formula; space group; method; result
Na9H4F5; Immm; the Bethe-Salpeter equation (on r2SCAN's bands); "S1 exciton binding energy (BSE) 1.652 eV; first bright exciton energy above S1 0.000 meV; splitting between the lowest singlet and the first non-dark singlet 0.000 meV; total oscillator strength f_tot of the first bright exciton 7.02 per nm³; lowest bright exciton oscillator strength for optimally polarised light 21.1 per nm³; ΔEST 563.0 meV"
Rb2LiAlF6; Pmm2; r2SCAN; calculated band gap 7.8 eV